Calculations on Co substituting for Si (site 4 of 5) in SiC [P3m1] (1 in 20) with hybrid DFT (HSE06) (remark: doubtful) yield a calculated largest gap near E_F of 0.508 eV. In the lab, undoped SiC (4H, P63mc) shows a band gap of 3.3 eV (approximate).

With hybrid DFT (HSE06), we obtain for NaAuPbTe2 [P-1] a calculated largest gap near E_F of 1.474 eV and a calculated energy gap between occupied and unoccupied states of 1.474 eV.

Calculations on As substituting for O (As_O) (site 1 of 4) in TaVO5 [Pnma, orthorhombic] (1/20 substitution) with B3PW91 (remark: doubtful: differences from other cells or methods may come from unequal k-meshes, smearings or other settings) yield a calculated largest gap near E_F of 1.375 eV, a total magnetic moment per cell of 0.000 Bohr magnetons and a maximum local spin moment of 0.000 Bohr magnetons.

Calculations on a neutral Sc vacancy (site 2 of 4) in Sc5Al3N8 [P2/m] (32-atom cell) with DFT (r2SCAN) (remark: doubtful: the moment doesn't fit the electron count, so bands are partly filled on this k-mesh) yield a calculated largest gap near E_F of 1.262 eV and a calculated energy gap between occupied and unoccupied states of 0.000 eV.

Calculations on CaSnP2O8 [C2/m] with HISS yield a calculated largest gap near E_F of 6.621 eV and a calculated energy gap between occupied and unoccupied states of 6.621 eV.

With hybrid DFT (HSE06), we obtain for Si5C3 [I-42m, tetragonal] a calculated largest gap near E_F of 0.940 eV and a calculated energy gap between occupied and unoccupied states of 0.940 eV.

With hybrid DFT (HSE06), we obtain for O substituting for Cl (O_Cl) (site 2 of 4) in ordered Ga0.5Al0.5Cl2 [P21/c, monoclinic] (1/16 substitution) a calculated largest gap near E_F of 2.501 eV, a calculated energy gap between occupied and unoccupied states of 1.799 eV and a total magnetic moment per cell of 1 Bohr magnetons.

With r²SCAN+D3(BJ)-ATM, we obtain for Sn substituting for P in Na3InP2O8 [C2/m] (1 in 8) a calculated largest gap near E_F of 2.712 eV and a calculated energy gap between occupied and unoccupied states of 1.055 eV.

With hybrid DFT (HSE06), we obtain for Ge substituting for Al (Ge_Al) (site 4 of 6) in Al6P3AsSb2 [P3m1, trigonal] (1/18 substitution) a calculated largest gap near E_F of 0.369 eV, a calculated energy gap between occupied and unoccupied states of 0.000 eV and a maximum local spin moment of 0.088 Bohr magnetons.

With PBEsol0, we obtain for neutral antisite Pt on the Zr sublattice (Pt_Zr) in Zr2PtS6 [P-3m1, trigonal] (36-atom supercell) a calculated largest gap near E_F of 1.827 eV and a calculated energy gap between occupied and unoccupied states of 1.827 eV.

Calculations on a neutral Ar interstitial defect (Ar_i) in BeZnTe2 [P-4m2, tetragonal] (32-atom supercell) with hybrid DFT (HSE06) yield a calculated largest gap near E_F of 2.269 eV and a calculated energy gap between occupied and unoccupied states of 2.269 eV.

With r²SCAN+rVV10, we obtain for Au substituting for Cd (Au_Cd) in ordered Cs2Cd0.5Zn0.5Pb [C2/m, monoclinic] (1/4 substitution) a calculated largest gap near E_F of 0.354 eV and a calculated energy gap between occupied and unoccupied states of 0.040 eV.

Calculations on Cu substituting for vanadium (Cu_V) in scheelite-type lutetium orthovanadate [I41/a, tetragonal] (1/4 substitution) with DFT (PBEsol) yield a calculated largest gap near E_F of 1.763 eV and a calculated energy gap between occupied and unoccupied states of 0.176 eV. Experimentally, undoped LuVO4 (I41/amd) has a band gap of 3.8 eV (single crystal).

Calculations on In substituting for Sr (In_Sr) (12-fold site) in Ruddlesden–Popper Sr3Ti2O7 [I4/mmm, tetragonal] (1/6 substitution) with MS1 (remark: doubtful: the moment doesn't fit the electron count, so bands are partly filled on this k-mesh) yield a calculated largest gap near E_F of 1.137 eV and a calculated energy gap between occupied and unoccupied states of 0.000 eV. In the lab, undoped Sr3Ti2O7 (layered perovskite, I4/mmm) shows a band gap of 3.2 eV.

With hybrid DFT (HSE06), we obtain for Cd3Hg3SeTe5 [Cm, monoclinic] a calculated largest gap near E_F of 0.420 eV and a calculated energy gap between occupied and unoccupied states of 0.420 eV.

With HSE12s, we obtain for Br substituting for Se (Br_Se) (next to 3 Ag and 1 Cr) in SrAgCrSe3 [P21/m, monoclinic] (8.33% Br doping) (remark: doubtful) a calculated largest gap near E_F of 1.119 eV.

Calculations on Se substituting for As in In4P2AsSb [I-4] (1 in 5) with hybrid DFT (HSE06) yield a calculated largest gap near E_F of 0.599 eV and a calculated energy gap between occupied and unoccupied states of 0.000 eV.

With DFT (r2SCAN), we obtain for Y2MnS4 [Cmc21, orthorhombic] (remark: not the ground state) a calculated largest gap near E_F of 0.690 eV and a calculated energy gap between occupied and unoccupied states of 0.690 eV.

Calculations on Cs6Na2Pb7Sb [P1, triclinic] (near configuration) with DFT (r2SCAN) yield a calculated largest gap near E_F of 0.341 eV and a calculated energy gap between occupied and unoccupied states of 0.341 eV.

With r²SCAN+D3(BJ), we obtain for Se substituting for Zn (Se_Zn) in cubic spinel zinc gallate (25% Se doping) a calculated largest gap near E_F of 1.217 eV and a calculated energy gap between occupied and unoccupied states of 1.217 eV.

Calculations on ordered MoS0.5Te1.5 [Pmm2, orthorhombic] with rev-vdW-DF2 yield a calculated largest gap near E_F of 0.477 eV and a calculated energy gap between occupied and unoccupied states of 0.477 eV.

Calculations on Ca substituting for Mg in MgTiF6 [Fm-3m] (1 in 8) with hybrid DFT (HSE06) yield a calculated largest gap near E_F of 6.862 eV and a calculated energy gap between occupied and unoccupied states of 6.862 eV.

With DFT (r2SCAN), we obtain for Mg5PbGe6O18 [P1] (close pair) a calculated largest gap near E_F of 2.540 eV and a calculated energy gap between occupied and unoccupied states of 2.540 eV.

Calculations on potassium dimolybdate [P-1, triclinic] with hybrid DFT (HSE06) yield a calculated largest gap near E_F of 5.067 eV and a calculated energy gap between occupied and unoccupied states of 5.067 eV.